Simulation summary

* the gas-phase dissociation TaO(OH)3 → TaO(OH)2 + OH: CCSD(T)//ωB97X-D3(BJ) (remark: not checked against measurements) dissociation energy at 0 K 5.49 eV
* the gas-phase dissociation AlH2Et → AlH2 + C2H5: PBE0-D3(BJ)//ωB97X-D3(BJ) (remark: not checked against measurements) dissociation energy at 0 K 3.07 eV
* gas-phase dissociation Hf(MeCp) → Hf + MeCp: B2GP-PLYP-D3(BJ)//ωB97X-D3(BJ) (remark: not checked against measurements; spin-contaminated; an atom's spin-orbit lowering may be too small) dissociation energy at 0 K 4.27 eV
* gas-phase dissociation BH(OiPr) → B(OiPr) + H: PBE0-D3(BJ)//ωB97X-D3(BJ) (remark: not checked against measurements) dissociation energy at 0 K 2.50 eV
* the gas-phase dissociation WO2(OH)2 → WO2(OH) + OH: CCSD(T)//ωB97X-D3(BJ) (remark: not checked against measurements) dissociation energy at 0 K 5.09 eV
* gas-phase dissociation AlMe(vinyl) → Al(vinyl) + CH3: B2GP-PLYP-D3(BJ)//ωB97X-D3(BJ) (remark: not checked against measurements) dissociation energy at 0 K 1.84 eV
* the gas-phase dissociation SiFCl2Br → SiFCl2 + Br: CCSD(T)//ωB97X-D3(BJ) (remark: not checked against measurements) dissociation energy at 0 K 4.04 eV
* the gas-phase dissociation C2HCl3 → CHClCCl + Cl, parent molecule: trichloroethylene: PBE0-D3(BJ)//ωB97X-D3(BJ) (remark: not checked against measurements) dissociation energy at 0 K 3.78 eV
* the gas-phase dissociation CoClBr2 → CoBr2 + Cl: PBE0-D3(BJ)//ωB97X-D3(BJ) (remark: not checked against measurements) dissociation energy at 0 K 2.00 eV
* gas-phase dissociation IrCp(CO)(PH3) → Ir(CO)(PH3) + Cp: PBE0-D3(BJ)//ωB97X-D3(BJ) (remark: not checked against measurements) dissociation energy at 0 K 3.89 eV
* cleavage of the BF(OH2)–F bond in gas-phase BF2(OH2): r²SCAN-D4//ωB97X-D3(BJ) (remark: not checked against measurements; a ligand is only loosely held, with no true bond) dissociation energy at 0 K 5.46 eV
* cleavage of the MoBr(CO)3–Br bond in gas-phase MoBr2(CO)3: ωB97M-V//ωB97X-D3(BJ) (remark: not checked against measurements; a ground state's spin is unsure) dissociation energy at 0 K 2.47 eV
* gas-phase dissociation AlEtCl → AlCl + C2H5: CCSD(T)//ωB97X-D3(BJ) (remark: not checked against measurements) dissociation energy at 0 K 1.20 eV
* gas-phase dissociation SnH2(NMe3) → SnH(NMe3) + H: ωB97M-V//ωB97X-D3(BJ) (remark: not checked against measurements) dissociation energy at 0 K 2.79 eV
* gas-phase dissociation Ru(allyl)I(CO)2 → Ru(allyl)I(CO) + CO: B2GP-PLYP-D3(BJ)//ωB97X-D3(BJ) (remark: not checked against measurements) dissociation energy at 0 K 1.32 eV
* cleavage of the WCl2Br–Cl bond in gas-phase WCl3Br: r²SCAN-D4//ωB97X-D3(BJ) (remark: not checked against measurements) dissociation energy at 0 K 4.04 eV